DFT results

free-standing ZrO2 slab (parent phase: monoclinic P21/c, orientation: (010), cation layers: 6), after adsorption of 2 H2O per 27 Å² on each of the two surfaces by PBEsol on r2SCAN+rVV10 geometries (remark: not checked against measurements) → relative energy (references: bulk monoclinic P21/c and free H2O, 0 K) -54.9 meV per cation